DFT results

With PBEsol on rescaled r²SCAN geometries, we obtain for a freestanding nanowire (growth direction [110], diameter 0.49 nm) of copper dialuminide (I4/mcm) (11 atoms per repeat, as Al7Cu4) (remark: partly reconstructed from the ideal cut) a density of states at the Fermi level of 0.411 states/(eV atom). Calculations on an unsupported 0.64-nm-thick nanosheet with (100) faces, made of titanium nitride (Fm-3m) (3 atomic layers, with 5.6 Cl atoms/nm² adsorbed in an ordered layer on the top face) with PBEsol on rescaled r²SCAN geometries yield a density of states at the Fermi level (per atom of the conductor) of 0.321 states/(eV atom). With PBEsol, we obtain for randomly placed Al vacancies in Ni5Al3 (Cmmm) (6.2 per 100 lattice sites, or 17% of the Al sites) a density of states at the Fermi level of 0.38 states/(eV atom). Calculations on antisite disorder in Pd2Si (P-62m) (long-range order parameter 0.50, where 1 is ordered and 0 random) with PBEsol (remark: the lattice partly rebuilt itself on relaxing; a cell changed shape, which a film might not allow) yield a density of states at the Fermi level of 0.33 states/(eV atom) and an energy above the perfect crystal of 0.208 eV/atom. With LDA on PBEsol geometries, we obtain for disorder due to antisite defects in pentamolybdenum trisilicide (I4/mcm) (long-range order parameter 0.76, where 1 is ordered and 0 random) a density of states at the Fermi level of 0.65 states/(eV atom) and an energy above the perfect crystal of 0.176 eV/atom. With r2SCAN, we obtain for an unsupported 1.72-nm-thick nanosheet with (100) faces, made of tantalum arsenide (I41md) (10 atomic layers) a density of states at the Fermi level of 0.219 states/(eV atom). With RPBE on rescaled r²SCAN geometries, we obtain for an unsupported 3.07-nm-thick nanosheet with (111) faces, made of cobalt disilicide (Fm-3m) (30 atomic layers, both faces Si-terminated and cut 0.77 Å above the next Co layer, with 8.2 O atoms/nm² adsorbed in an ordered layer on the top face) a density of states at the Fermi level (per atom of the conductor) of 0.412 states/(eV atom). With LDA on PBEsol geometries, we obtain for randomly distributed substitutional Y on Al sites in Y-Al compound YAl (Cmcm) (6.2 per 100 lattice sites, or 12% of the Al sites) (remark: even the perfect host changes shape in PBEsol, so it may not keep this structure; a cell changed shape, which a film might not allow) a density of states at the Fermi level of 1.1 states/(eV atom). Calculations on an unsupported 1.17-nm-thick nanosheet with (110) faces, made of tantalum (Im-3m) (5 atomic layers, with 6.5 O atoms/nm² adsorbed in an ordered layer on the top face) with RPBE on rescaled r²SCAN geometries yield a density of states at the Fermi level (per atom of the conductor) of 1.35 states/(eV atom). With LDA on PBEsol geometries, we obtain for hydrogen atoms inserted at random interstitial positions in cobalt (P63/mmc) (12.0 per 100 lattice sites, begun with parallel moments) a density of states at the Fermi level of 0.77 states/(eV atom). Calculations on randomly distributed substitutional P on Cu sites in copper (Fm-3m) (2.9 per 100 lattice sites) with LDA on PBEsol geometries yield a density of states at the Fermi level of 0.29 states/(eV atom). With r2SCAN, we obtain for an unsupported 3.06-nm-thick nanosheet with (100) faces, made of scandium trialuminide (Pm-3m) (15 atomic layers, both faces Al-terminated) a density of states at the Fermi level of 0.282 states/(eV atom). With r2SCAN, we obtain for an unsupported 0.78-nm-thick nanosheet with (001) faces, made of molybdenum disilicide (I4/mmm) (6 atomic layers, both faces Si-terminated and cut 1.29 Å above the next Mo layer, with 9.7 H atoms/nm² adsorbed in an ordered layer on the top face) a density of states at the Fermi level (per atom of the conductor) of 0.596 states/(eV atom). Calculations on disorder due to antisite defects in Mo-Al compound Mo3Al (Pm-3n) (long-range order parameter 0.50, where 1 is ordered and 0 random) with PBEsol yield a density of states at the Fermi level of 0.65 states/(eV atom) and an energy above the perfect crystal of 0.181 eV/atom. Calculations on Rh20Si80 in the amorphous state (melt-quenched) with PBEsol (remark: a learned potential made the glass) yield a density of states at the Fermi level of 0.29 states/(eV atom). With r2SCAN, we obtain for a free-standing 1.88 nm thick (0001) film of TaN (P-6m2) (13 atomic layers, both faces Ta-terminated) (remark: magnetic here, unlike the bulk, perhaps spuriously; functionals differ widely on its moments; another spin state competes) a density of states at the Fermi level of 0.196 states/(eV atom).